{"formula": "extra Ga atom in borosilicate glass with four B to 15 Si", "case": "charge +1, Fermi level at mid-gap, mean over cells' lowest sites", "xc": "PBEsol on r²SCAN geometries", "remark": "not checked against measurements; the glass is a bond-switching model", "solution energy (against bulk Ga) [eV]": 1.04, "solution energy (against a free Ga atom) [eV]": -2.02}